Simulation summary

DFT-LDA gives wurtzite-type GaN containing Hf at 12.5% of cation sites and charge-balancing cation vacancies at 4.17% of cation sites (unstressed single-domain crystal, disorder represented by a single Ga₄₀Hf₆N₄₈ quasirandom cell) (remark: not checked against measurements) a piezoelectric constant e33 of 1.39 C/m², a piezoelectric constant e31 of -0.42 C/m², a piezoelectric constant e15 of -0.27 C/m² and an e31,eff of a substrate-clamped thin film of -0.93 C/m².
GGA-PBEsol gives Gd-substituted wurtzite AlN (16.7% cation-site substitution) ((0001) film, +3% biaxial strain, one Al₄₀Gd₈N₄₈ SQS, single-domain) (remark: not checked against measurements) a piezoelectric constant e33 of 2.35 C/m², a piezoelectric constant e31 of -0.58 C/m², a piezoelectric constant e15 of -0.20 C/m² and an e31,eff of a substrate-clamped thin film of -1.69 C/m².